[r²SCAN] monoclinic In₄SiS₄ (space group Cc): harmonic mean of the directional hole effective masses = 0.268 m₀
[GGA-PBEsol] tetragonal yttrium scandium tin carbide (YSc₂SnC) (space group P4/mmm) (remark: without LO-TO splitting): highest-frequency Γ mode without LO–TO splitting = 503 1/cm
[WC] trigonal MgHg₂SeTe₂ (space group P3m1): average volume per atom = 32.2 A^3/atom
[vdW-DF-C09] cubic Co-Ni-Al compound Co₂NiAl (space group Fm-3m): density of states within about 0.2 eV of the Fermi energy = 1.047 states/eV per atom, Fermi velocity averaged over the Fermi surface = 1.972 10⁵ m/s, spin polarization near EF = -57.87 %, largest atomic spin magnetic moment = 0.892 μB
[HSE] MgLi2SiS4 (space group I-42m): effective mass of electrons = 0.51 m₀
[evGW0@r2SCAN] trigonal Zn₂MgSSe₂ (space group P3m1): calculated smallest valence-to-conduction band gap at the same k-point = 1.629 eV
[r²SCAN] TiZnAu (space group I4mm): total magnetic moment per atom = 0.33 μ_B/atom
[LDA] 2H-WSSe (space group P63mc): density of states within about 0.2 eV of the Fermi energy = 0.420 states/eV per atom, Hill-averaged shear modulus GH = 48.42 GPa, isotropic Young's modulus in the Voigt–Reuss–Hill (VRH) scheme = 117.3 GPa, C11 = 201.1 GPa, C12 = 11.07 GPa, C13 = 38.44 GPa
[MS0] Ti3Co2PdSi3 (space group Amm2): reflectivity R(λ = 589 nm) = 53.84 %, index of refraction n for 589 nm light = 3.528, extinction coefficient k at 589 nm = 3.174, index of refraction n for 193 nm light = 2.027, extinction coefficient k at 193 nm = 2.014
[r²SCAN] monoclinic Ag₃TeSe₄ (space group C2/m), 42% unlike-species pairs, C2/m ordering: average volume per atom = 22.5 A^3/atom
[HSE06+D3(BJ)] monoclinic CH₇N₇O₄ (space group Pc), (001) in-plane biaxial strain of +2.4%: calculated smallest valence-to-conduction band gap at the same k-point = 3.976 eV
[LDA] monoclinic titanium molybdenum silicide (Ti₃MoSi₄) (space group Pm), (001) in-plane biaxial strain of -4.5%: density of states within about 0.2 eV of the Fermi energy = 0.594 states/eV per atom
[v2-sregTM] trigonal hafnium titanium selenide (HfTi₂Se₆) (space group P-31m), 33% unlike-species pairs, P-31m ordering: calculated electronic band gap = 0.00 eV
[GAM] HfSi4C4Sn (space group Cm), +3% biaxial strain in the (001) plane: E(ε) − E(0) = 12.65 meV atom⁻¹, average in-plane stress (σxx + σyy)/2 (tensile > 0) = 2.861 GPa
[HSE] monoclinic Cr-Pd-Pt compound Cr₂Pd₃Pt₅ (space group Pm), in the ferromagnetic phase (remark: doubtful: the cell isn't fully relaxed): average volume per atom = 15.0 A^3/atom
[HLE17] InSbSe2 (space group R3m): effective mass of electrons = 0.30 m₀
[GGA-PBEsol] Ba2CdSe2F2 (space group P-4m2): index of refraction n for 193 nm light = 1.599, extinction coefficient k at 193 nm = 1.643, mean long-wavelength refractive index = 2.251
[r²SCAN] tetragonal lanthanum gold zinc germanide (LaAu₂ZnGe) (space group P4/nmm), in the LaAu₂ZnSn lattice: mean nearest-neighbour distance = 2.754 angstrom, ⟨d⟩ from the Ge site to its 5 NNs = 2.724 angstrom
[r²SCAN] rhombohedral scandium silver chromium selenide (Sc₃Ag₃CrSe₈) (space group R-3m): total magnetic moment per atom = 0.19 μ_B/atom
[MACE-MPA-0 (machine-learned potential)] tetragonal V-Cu-In compound VCu₆In (space group P4/mmm) (remark: not the ground state): lowest optical-branch frequency at the BZ center (negative for an imaginary mode) = 79.29 1/cm
[HSE] delta-AuSn (space group P63/mmc), +1.5% uniaxial strain along [0001]: calculated electronic band gap = 0.00 eV; vs experimental value: unstrained AuSn (B8_1, P63/mmc): band gap = 0 eV (a metal, no gap)
[GGA-PBEsol] MgZnS2 (space group P-4m2), +0.75% biaxial strain in the (001) plane: εs = 8.0
[GGA-PBEsol] tetragonal lanthanum nickel nitride (La₃Ni₂N₆) (space group I4/mmm) (remark: not the ground state; doubtful): average volume per atom = 13.6 A^3/atom
[r²SCAN] cubic Sc-Fe-Sn compound Sc₃FeSn (space group Pm-3m): formation enthalpy = -0.10 eV/atom
[AM05] trigonal Pb₃SeTe₂ (space group P-3m1): lowest optical-branch frequency at the BZ center (negative for an imaginary mode) = 39.12 1/cm
[AM05] triclinic ordered Mg₁.₅Zn₀.₅GaPN₄ (space group P1) (remark: doubtful: it includes the strain energy of another functional's geometry): formation enthalpy = -0.88 eV/atom
[HSE] cubic Mn-Pt-Co-Al compound MnPtCoAl (space group F-43m): C44 = 113.2 GPa, largest atomic spin magnetic moment = 3.971 μB, ν_VRH = 0.276, vL (polycrystal) = 5.026 km/s, polycrystalline shear wave velocity = 2.795 km/s, Debye temperature (elastic) = 388.0 K
[GGA-PBEsol] monoclinic W-Co compound WCo₂ (space group C2/m), in the TaCo₂ lattice: total magnetic moment per atom = 0.07 μ_B/atom
[HSEsol] hexagonal niobium molybdenum carbide (NbMoC₂) (space group P-6m2): C13 = 157.2 GPa, C33 = 899.5 GPa, C44 = 160.9 GPa, ν_VRH = 0.276, vL (polycrystal) = 8.458 km/s, polycrystalline shear wave velocity = 4.707 km/s
[HSE06+D3] monoclinic As₄Te₅ (space group P2₁/m), under 2 GPa: average volume per atom = 29.7 A^3/atom
[PBEsol+DMFT] monoclinic Pt₂NbSe₄Te₂ (space group Cm): max. long-lived d moment (PM state) = 0.236 μB, largest instantaneous d-shell moment m_inst = 1.722 μB, quasiparticle mass renormalisation = 1.098
[GGA-PBEsol] orthorhombic Fe-Ni compound FeNi₅ (space group Cmmm), +3% uniaxial deformation along [001]: unit-cell edge length a = 3.443 angstrom, lattice parameter b = 10.28 angstrom, c-axis lattice parameter = 3.594 angstrom, calculated density = 9.117 g/cm³, mean nearest-neighbour distance = 2.420 angstrom, shortest Fe nearest-neighbour distance = 2.415 angstrom